DFT results

* MgB2O4 (Pbcn): r2SCAN principal EFG component Vzz at the Mg site -2.71 ×10²¹ V/m², ηQ(Mg) 0.01, magnitude of the Mg quadrupole coupling constant 13.1 MHz, frequency of the uppermost Mg NQR line 3.92 MHz, principal EFG component Vzz at the B site 2.74 ×10²¹ V/m², ηQ(B) 0.45
* Y3SbP2 (P-3m1, no. 164): r2SCAN principal EFG component Vzz at the Sb site -1.96 ×10²¹ V/m², ηQ(Sb) 0.00, magnitude of the Sb quadrupole coupling constant 25.8 MHz, frequency of the uppermost Sb NQR line 7.74 MHz, principal EFG component Vzz at the P site -0.41 ×10²¹ V/m², ηQ(P) 0.00
* Y4ScIn3 (R-3m, no. 166): r2SCAN principal EFG component Vzz at the Sc site -1.69 ×10²¹ V/m², ηQ(Sc) 0.72, magnitude of the Sc quadrupole coupling constant 8.98 MHz, frequency of the uppermost Sc NQR line 1.82 MHz
* Ba2In3Ge (Cm, no. 8): r2SCAN principal EFG component Vzz at the Ge site -3.48 ×10²¹ V/m², ηQ(Ge) 0.47, magnitude of the Ge quadrupole coupling constant 16.5 MHz, frequency of the uppermost Ge NQR line 2.70 MHz